Q: What does LDA give for a (001) slab of palladium indium antimonide Pd$_{2}$InSb (space group P2$_{1}$/c) (film thickness 9.2 Å) (remark: doubtful: it includes the strain energy of another functional's geometry)?
A: The specific surface energy is 1.5 J m⁻².

Q: What does LDA give for a (10-10) slab of magnesium copper aluminum germanide Mg$_{3}$CuAl$_{3}$Ge$_{2}$ (space group P-62m) (film thickness 11.6 Å)?
A: The work function φ is 4.0 eV.

Task: estimate the PBEsol result for the (001) surface of Mg2GeO4 (space group Fddd) (8.1 Å film).
Answer: theoretical band gap 2.9 eV
As measured, Mg2GeO4 (spinel, Fd-3m) has an optical gap of 5.1 eV (film, spectroscopic ellipsometry).

Task: estimate the r²SCAN result for the (100) surface of Ag2ZnSiO4 (space group I-4) (12.4 Å film).
Answer: average nearest-neighbor distance 1.829 Å, geometric slab thickness excluding atomic radii 11.57 Å and shortest interatomic distance d$_{min}$ 1.613 Å

Q: What does HSE06 give for a H atom occupying an O lattice site ($\mathrm{H_{O}}$) (4-fold site) in polar orthorhombic HfO$_{2}$ (space group Pca2$_{1}$) (x_H = 6.25%) (remark: doubtful: the result may have an error that comes from the set-up or the analysis)?
A: The average distance from the dopant site to its 4 nearest neighbors is 2.216 Å.

Q: What does r²SCAN give for Sb substituting for Ta in TaMoN (space group P4/nmm) (1 in 8) (remark: doubtful)?
A: The substitution energy is 5.2 eV.

Q: What does HSE06 give for the indium aluminum gallium phosphide In$_{2}$Al$_{3}$GaP$_{6}$ (space group Cm)?
A: The theoretical band gap is 1.2 eV.

Q: What does r²SCAN give for intermetallic LaIn$_{6}$ (space group P4/nbm)?
A: The mean atomic volume is 27 Å³/atom.

Q: What does HSE06 give for an intermetallic CoPdNi$_{3}$(010) slab (space group Cm) (film thickness 7.6 Å) (remark: doubtful: it includes the strain energy of another functional's geometry)?
A: The specific surface energy is 1.6 J m⁻².

Task: estimate the PET-OMat-S (machine-learned potential) result for Ba4CuZn (space group P4/mmm).
Answer: wavenumber of the lowest-lying optical phonon at the Brillouin zone centre (negative if imaginary) 21.54 cm^-1

Q: What does HSE06 give for AlB$_{4}$N$_{5}$ (space group I-4)?
A: The lattice parameter a is 5.921 Å and the lattice parameter c is 3.778 Å.

Q: What does DD-RSH-CAM give for a Sb atom occupying a Se lattice site ($\mathrm{Sb_{Se}}$) in NbNa$_{3}$S$_{2}$Se$_{2}$ (space group Fmm2) (sublattice concentration 1/8)?
A: The theoretical HOMO-LUMO gap is 1.153 eV, the total magnetic moment per cell is 1 Bohr magnetons and the maximum spin magnetic moment on a single atom is 0.351 Bohr magnetons.